{"formula": "amorphous HfO2 with 6.7 OH/nm²", "case": "reaction O-H* + HfCp(OMe)3 → O-Hf(C5H5)(OMe)2* + MeOH (HfCp(OMe)3 = (cyclopentadienyl)trimethoxohafnium), slab cell with a surface area of 1.19 nm²", "xc": "optB88-vdW//r2SCAN+rVV10", "remark": "r2SCAN+rVV10 missed its lab check on barriers; one patch of a glass that a learned potential made", "reaction barrier from the adsorbed state [eV]": 0.80, "ΔE‡ relative to the separated reactants [eV]": -1.86}
{"formula": "gas-phase reaction Ti(OMe)4 + H2 → TiH(OMe)3 + MeOH", "xc": "r2SCAN-D4//PBE0-D3(BJ)", "remark": "not checked against measurements; the saddle lies below the separated products", "H_TS − ΣH(separated reactants) at 298 K, one step [kJ mol⁻¹]": 126.8}
{"formula": "gas-phase reaction V(SiMe3)Cl3 → VCl3 + SiMe3", "xc": "a collision-limit estimate on ωB97M-V//PBE0-D3(BJ)", "remark": "not checked against measurements; unsure, as CCSD(T) disagrees", "log10 k_∞ (s⁻¹), upper bound, 200 °C": 0.7, "log10 k_∞ (s⁻¹), upper bound, 300 °C": 3.9, "log10 k_∞ (s⁻¹), upper bound, 400 °C": 6.1}
{"formula": "antipolar orthorhombic Pbca ZrO2 with a samarium cation fraction of 18.8% and a compensating oxygen-vacancy concentration of 4.69% of O sites", "case": "unstressed, disorder represented by a single Zr26Sm6O61 quasirandom cell", "xc": "HSE06 on r2SCAN+rVV10 geometries", "remark": "not checked against measurements; the polar phase is strongly distorted; a more distorted form of the stress-free antipolar phase is lower; 4f levels left out", "HOMO energy relative to the polar Pca2_1 phase, anion-aligned [eV]": -0.11, "conduction-band offset relative to the polar Pca21 phase (anion-aligned) [eV]": -0.11}
{"formula": "NH3-promoted aqueous-phase hydrolysis of the Si-O linkage in the Si(OH)2F-OSi(OH)3 cluster representing SiO2", "case": "associative attack at 1 molar etchant, with 3 more water molecules included explicitly", "xc": "LC-ωPBE-D3(BJ)/SMD//B3LYP-D4", "remark": "this method missed its lab check", "effective activation Gibbs energy at 25 °C (maximum rise above the lowest preceding minimum, reactants included) [kJ mol⁻¹]": 46.1, "log10 of the Eyring rate constant per bond (s⁻¹) at 25 °C and 1 M etchant": 4.7}
{"formula": "unimolecular gas-phase decomposition of Ru(CO)3(PF3) to Ru(CO)2(PF3) + CO", "xc": "PBE0-D3(BJ)//ωB97X-D3(BJ)", "remark": "not checked against measurements", "D_0 [eV]": 1.90}
{"formula": "NiSi(010) (clean surface, Pnma indexing, b = shortest axis)", "case": "O atom (in C5CrO5; bonded to C, and to Si of the surface) of reacted Cr(CO)6 (split into C5CrO5 (on Ni and Si) and CO (on Ni)), surface coverage 0.89 nm⁻²", "xc": "PBEsol ΔSCF on r2SCAN+rVV10 geometries", "remark": "its lab check passed, but had no case like this; the thin slab distorts; the surface is metastable, as it has a lower form; other products may be lower", "BE(O 1s) relative to the Fermi edge with single-line experimental calibration [eV]": 533.28}
{"formula": "added boron atom in amorphous MoN", "case": "in one cell, at the most stable site, with nearby atoms N 1.46, N 1.50, Mo 2.30, Mo 2.41, Mo 2.48, Mo 2.51, Mo 2.56, Mo 2.61 Å away, without zero-point energy", "xc": "RPBE on rescaled r2SCAN geometries", "remark": "not checked against measurements; a learned potential made the glass", "solution energy at the most stable site (per atom, from α-rhombohedral B) [eV]": -1.01}